Computed values

PBEsol, with HSE06's band energies predicts that AlZnCdCuTe4 (I-4, #82) (carriers: electrons) has an acoustic-phonon resistivity share ρ_ac/ρ for electrons (nearest 5%) of 5 % and a conduction-band density-of-states mass from the HSE06 band structure of 0.13 mₑ. When GaCuTe2 (I-42d) is measured, the band gap is 1.24 eV (300 K, p-type). HSE gives chalcopyrite GaCuTe2 a calculated energy gap of 1.39 eV. Boltzmann equation in the hybrid HSE06 predicts that Al6RbCsGe2Sb4 (Pm, #6) (temperature: 300) has a mean relative phonon linewidth at 300 K (BTE, HSE06) of 4.08 % and a wave-like tunneling fraction of κ_L at 300 K from the Boltzmann transport equation with HSE06 of 15.58 %. r2SCAN+rVV10 predicts that Pb25Mg7Se8S24 (R3m) has a static dielectric constant of 73.5. r2SCAN+rVV10 predicts that PdYSi2 (150) (Cmcm, #63) has an E_surf of 1.42 J/m^2. r2SCAN+U gives CrLi2O3 (C2/m, #12) a bulk modulus K of 123 GPa. HSE06 with independent particles predicts that CrCs2H5 (P4/mmm, #123) has a HSE06 Abbe number of 20.5, an electronic dielectric constant ε_∞ (HSE06, IPA) of 2.93 and an α_HSE06(193 nm) of 41.22 per μm. r2SCAN+U predicts that ZnNi4O8 (Imm2) has a V/N of 10.1 Å³ per atom. r2SCAN+rVV10 gives BiSnTe3 (R-3) a V/N of 35.8 Å³ per atom. r²SCAN gives Sc4SbS2 (023) (Cmcm, #63) a vacuum work function of 3.15 eV. r²SCAN predicts that Mg4Cs9P4 (Cmmm, #65) has a V/N of 63.2 Å³ per atom. r2SCAN, Reuss's bound at 300 K gives In2Ca2O5 (Pnma, #62) a bulk modulus (Reuss bound) at 300 K calculated with r²SCAN of 101.2 GPa. r²SCAN gives CdGa2SiP4 (P-42m) a shear elastic modulus of 47 GPa and a Young modulus of 119 GPa. Meep, on r2SCAN predicts that W3Ta2Si10 (C2/m, #12) has a 365 nm extinction ratio as a wire-grid polarizer of 55.3 dB and a wire-grid transmission for the passed polarisation at 365 nm of 57 %. r²SCAN gives NbO5P (Pna21, #33) a maximum longitudinal piezoelectric constant e_33 of 3.75 C m⁻², a highest longitudinal piezoelectric charge constant of 24.2 pC/N, a maximum piezoelectric voltage constant g_33 of 20.9 mV m/N, a largest shear component of the piezoelectric tensor d_ij of 31.7 pC/N, a hydrostatic piezoelectric coefficient d_h of 5.3 pC/N and a max. k_t² of 6.6 %. r2SCAN+rVV10 predicts that orthorhombic NbCaO3 has a net magnetic moment μ of 0.00 μ_B/atom. r²SCAN gives Sc2ZrN2 (Immm) a minimum over directions of the phonon-limited resistivity ρ at 300 K (r2SCAN, with SOC correction if any) of 19.58 μΩ-cm. r²SCAN gives Mg12La (112) (I4/mmm, #139) a vacuum work function of 3.47 eV. Boltzmann equation in r2SCAN+U+rVV10 predicts that MgNiO2 (R-3m) (temperature: 300) (remark: without scattering by spins) has an average lattice thermal conductivity at 300 K (dispersion-corrected r2SCAN+U) of 26.8 W m⁻¹ K⁻¹, a lattice thermal conductivity along the least conductive direction at 300 K (BTE, r2SCAN+U) of 24.31 W m⁻¹ K⁻¹ and a r2SCAN+U Boltzmann-transport phonon thermal conductivity anisotropy factor (highest/lowest direction) at T = 300 K of 1.15. r²SCAN gives MgY2La (R-3m, #166) a formation energy from the elements of 0.04 eV/atom. GGA-PBEsol predicts that A15 Mo3Ge (111) (Pm-3n, #223) has a vacuum work function of 4.24 eV. r2SCAN+rVV10 predicts that W2SiTeSe5 (P2) has a bulk modulus K of 25 GPa. r2SCAN+rVV10 predicts that K8Sr4Hg4BiSb3As4 (Pm) has a bulk modulus K of 27 GPa. the Bethe-Salpeter equation (on r2SCAN's bands) predicts that GeSO4 (Pnma, #62) has a S_1 exciton binding energy (BSE) of 1.036 eV, an energy offset ΔE of the lowest optically bright exciton from the lowest singlet state of 120 meV, a splitting between the lowest singlet and the first non-dark singlet of 120 meV, a total oscillator strength f_tot of the first bright exciton of 2.85 per nm³, a polarization-maximized oscillator strength of the lowest bright excitonic transition of 8.6 per nm³ and an energy of the lowest singlet exciton relative to the lowest triplet of 1491.6 meV.